Computed values

Task: estimate the DFT-r2SCAN result for monoclinic Ga4Al2PN5 [C2].
Answer: average distance from N to its 4 nearest neighbors 1.967 Å and average distance from P to its 4 nearest neighbors 2.217 Å

Q: What does DFT-PBEsol give for orthorhombic In2Ga2As3N [Fmm2]?
A: The average distance from N to its 4 nearest neighbors is 2.099 Å.